Calculated properties

When Cl2 adsorbed on silanol-terminated α-quartz SiO2(0001), 9.7 geminal Si–OH nm⁻² (adsorbed as the whole molecule, 0.70 per square nanometre) is calculated with r2SCAN+rVV10, the minimum nonbonded Cl(ads)···O(surf) distance is 2.94 angstrom and the largest change in Cl-Cl bond length on adsorption is 0.006 angstrom.